Simulation summary

CaScAlSiO6 [C2], at 300 K | r²SCAN | median mean free path Λ of thermal energy carriers 30 nm | median vg (heat carriers) 3.9 km s⁻¹ | median lifetime of heat-carrying phonons 6.1 ps
CaZr2TeO8 [Cmmm], at 300 K | r²SCAN | median mean free path Λ of thermal energy carriers 41 nm | median vg (heat carriers) 3.8 km s⁻¹ | median lifetime of heat-carrying phonons 8.4 ps
Co2SiO4 [Fd-3m], at 600 K | r2SCAN+U | median mean free path Λ of thermal energy carriers 29 nm | median vg (heat carriers) 4.0 km s⁻¹ | median lifetime of heat-carrying phonons 6.1 ps
Ca2LuRuO6 [P21/c], at 600 K | r²SCAN | median mean free path Λ of thermal energy carriers 18 nm | median vg (heat carriers) 3.2 km s⁻¹ | median lifetime of heat-carrying phonons 3.7 ps
wurtz-stannite Li2CdGeO4, at 300 K | r²SCAN | median mean free path Λ of thermal energy carriers 62 nm | median vg (heat carriers) 2.5 km s⁻¹ | median lifetime of heat-carrying phonons 23 ps
Ti2VO6 [Pnnm], at 300 K | r2SCAN+U | median mean free path Λ of thermal energy carriers 29 nm | median vg (heat carriers) 3.9 km s⁻¹ | median lifetime of heat-carrying phonons 6.5 ps
CrSnRuO6 [P42nm], at 600 K | r2SCAN+U | median mean free path Λ of thermal energy carriers 47 nm | median vg (heat carriers) 3.8 km s⁻¹ | median lifetime of heat-carrying phonons 9.2 ps
BaGa2Se4 [I422], at 600 K | r2SCAN+rVV10 | median mean free path Λ of thermal energy carriers 9.4 nm | median vg (heat carriers) 1.8 km s⁻¹ | median lifetime of heat-carrying phonons 5.6 ps
Cu2B2SeS3 [C2], at 600 K | r²SCAN | median mean free path Λ of thermal energy carriers 75 nm | median vg (heat carriers) 3.5 km s⁻¹ | median lifetime of heat-carrying phonons 17 ps
BaZrSi3O9 [P-6c2], at 300 K | r²SCAN | median mean free path Λ of thermal energy carriers 19 nm | median vg (heat carriers) 2.9 km s⁻¹ | median lifetime of heat-carrying phonons 7.9 ps
AlTi4N3 [P63/mmc], at 300 K | r²SCAN | median mean free path Λ of thermal energy carriers 51 nm | median vg (heat carriers) 4.0 km s⁻¹ | median lifetime of heat-carrying phonons 14 ps
anti-rutile Ti2N, at 600 K | r²SCAN | median mean free path Λ of thermal energy carriers 37 nm | median vg (heat carriers) 3.9 km s⁻¹ | median lifetime of heat-carrying phonons 9.8 ps
Li3CeSb2 [P-3m1], at 600 K | r²SCAN | median mean free path Λ of thermal energy carriers 23 nm | median vg (heat carriers) 2.4 km s⁻¹ | median lifetime of heat-carrying phonons 10 ps
CaMg2TeO6 [R3], at 600 K | r²SCAN | median mean free path Λ of thermal energy carriers 16 nm | median vg (heat carriers) 3.8 km s⁻¹ | median lifetime of heat-carrying phonons 3.5 ps
ZnFeRhO4 [Imma], at 600 K | r2SCAN+U | median mean free path Λ of thermal energy carriers 66 nm | median vg (heat carriers) 3.1 km s⁻¹ | median lifetime of heat-carrying phonons 19 ps
Na4NiTeO6 [P-1], at 600 K | r2SCAN+U | median mean free path Λ of thermal energy carriers 6.6 nm | median vg (heat carriers) 3.2 km s⁻¹ | median lifetime of heat-carrying phonons 2.1 ps
buckhornite (Pb2BiAuTe2S3), at 300 K | r2SCAN+rVV10 | median mean free path Λ of thermal energy carriers 5.9 nm | median vg (heat carriers) 1.5 km s⁻¹ | median lifetime of heat-carrying phonons 4.6 ps
Sr3EuRhO6 [R-3c], at 600 K | r²SCAN | median mean free path Λ of thermal energy carriers 11 nm | median vg (heat carriers) 2.8 km s⁻¹ | median lifetime of heat-carrying phonons 3.5 ps
γ-CoV2O6 [P-1], at 600 K | r2SCAN+U | median mean free path Λ of thermal energy carriers 11 nm | median vg (heat carriers) 3.4 km s⁻¹ | median lifetime of heat-carrying phonons 2.9 ps
Ni2MnTi3(PO4)6 [R3], at 300 K | r2SCAN+U | median mean free path Λ of thermal energy carriers 28 nm | median vg (heat carriers) 3.7 km s⁻¹ | median lifetime of heat-carrying phonons 5.9 ps
beta-Er2Si2O7, at 300 K | r²SCAN | median mean free path Λ of thermal energy carriers 62 nm | median vg (heat carriers) 3.1 km s⁻¹ | median lifetime of heat-carrying phonons 16 ps
ZnSiSb2 [I-42d], at 600 K | r2SCAN+rVV10 | median mean free path Λ of thermal energy carriers 220 nm | median vg (heat carriers) 2.3 km s⁻¹ | median lifetime of heat-carrying phonons 88 ps
Mn2FeGe5 [P-4n2], at 600 K | r²SCAN | median mean free path Λ of thermal energy carriers 7.6 nm | median vg (heat carriers) 2.5 km s⁻¹ | median lifetime of heat-carrying phonons 2.3 ps
MnAlO3 [P-1], at 600 K | r2SCAN+U | median mean free path Λ of thermal energy carriers 19 nm | median vg (heat carriers) 4.7 km s⁻¹ | median lifetime of heat-carrying phonons 3.5 ps